- hafnium [P6_3/mmc, No. 194], palladium diffusion via vacancies, substitutional on the Hf site, paired with V_Hf: PBEsol on r2SCAN geometries (remark: not checked against measurements) migration barrier (within the (001) plane) 0.77 eV, upper bound on the migration barrier (in all three dimensions) 0.85 eV, top of the highest hop in which the guest moves (above the lowest guest-vacancy pair) 0.77 eV, solute-vacancy binding energy (positive if they attract) 0.06 eV
- monoclinic HfO2 [P21/c], Sr on Hf's site next to W on Hf's site, charge -1, spin 1/2, about C1 symmetry, nucleus: Sr with 7 O at 2.28 to 2.46 Å, part of the defect, 3.32 Å from the atom with the most spin: PBEsol on HSE06 geometries quadrupole coupling eQVzz/h of ⁸⁷Sr 42.9 MHz, net spin on the atom (in its Voronoi cell) 0.001 electrons
- a 6-layer stack of BN in Ab Ca Bc Ca Ab Bc stacking, sites lettered from the bottom, anions in capitals: rev-vdW-DF2 (remark: not checked against measurements) lattice constant (fixed at the lone layer's) 2.509 Å, electrostatic potential step (vacuum above minus below) 141.8 mV, out-of-plane 2D polarization (positive upward) 1.256 pC/m
- Si46N32C26H28 model of a-SiCN:H at 21 at% H, reaction Si-C + H2 → Si-H + H-C of one molecule with one Si-C bond, scission of one 2.09 Å bond chosen for its low-lying transition state, with 2 N and 2 C around the attacked silicon and 1 H and 3 Si around the leaving carbon, whose other bonds lie 101°, 111° and 129° from it: r2SCAN+rVV10 (remark: not checked against measurements; the glass is a bond-switching model; this glass's gap and easiest reactions may be those of defects) energy of the molecule beside the bond before it reacts (relative to the free gas and the empty glass) 0.78 eV